First-principles data

A sheet of S4TaTi was studied in PBEsol, where its work function equals 6.01 eV.
Within r2SCAN, a sheet of Nb2SSe3 is found to have a work function of 5.74 eV.
A sheet of S2W was studied in PBEsol (remark: doubtful), where its work function equals 5.60 eV.
A sheet of SSeW was studied in PBE (remark: doubtful), where its work function equals 4.77 eV.
Within RPBE, a sheet of NiO (uniaxial strain of +2.4% in the sheet plane, transverse to the shortest primitive vector) is found to have a work function of 4.45 eV.
Within MS2, a sheet of S2Ta is found to have a work function of 5.15 eV.
A sheet of AgGaSSe was studied in r2SCAN+D3(BJ) (remark: doubtful), where its work function equals 5.84 eV.
A sheet of ZnIn2S4 was studied in PBE (remark: doubtful), where its work function equals 6.77 eV.
A sheet of PdTaNbS6 (+6% uniaxial strain along a shortest lattice vector) was studied in PBE, where its work function equals 5.80 eV.
Within revPBE, a sheet of NbSSeSn2Te4 is found to have a work function of 4.71 eV.
A sheet of MnPS3 was studied in LDA (remark: not the ground state), where its work function equals 5.07 eV.
A sheet of GePbSnTe4 (biaxially strained in plane by +1.6%) was studied in PBE (remark: doubtful), where its work function equals 5.14 eV.
A sheet of NbSe4V (in the VNbS4 lattice) was studied in PBEsol, where its work function equals 5.38 eV.
A sheet of WAsBr (-0.5% biaxial strain in its plane) was studied in r2SCAN, where its work function equals 4.50 eV.
A sheet of Nb2S4SeTe3W2 was studied in r2SCAN (remark: doubtful), where its work function equals 5.73 eV.
Within PBEsol, a sheet of NbSe2 is found to have a work function of 5.57 eV.
Within PBE+SOC, a sheet of NbSe4W is found to have a work function of 5.32 eV.
Within PBEsol, a sheet of Fe2PCl (remark: doubtful) is found to have a work function of 5.42 eV.
A sheet of Se4SnTi (biaxially strained in plane by +1.2%) was studied in PBEsol, where its work function equals 5.92 eV.
Within PBEsol, a sheet of C (remark: doubtful) is found to have a work function of 4.31 eV.
Within MS2, a sheet of FeSe (remark: doubtful) is found to have a work function of 4.48 eV.
A sheet of S8Sn3V (biaxially strained in plane by +0.75%) was studied in PBE (remark: doubtful: the cells may be in different spin or electronic states, so their differences needn't come from the stated change), where its work function equals 6.29 eV.
A sheet of NiSe was studied in LDA, where its work function equals 5.20 eV.
A sheet of SeSnTe was studied in LDA (remark: doubtful), where its work function equals 5.21 eV.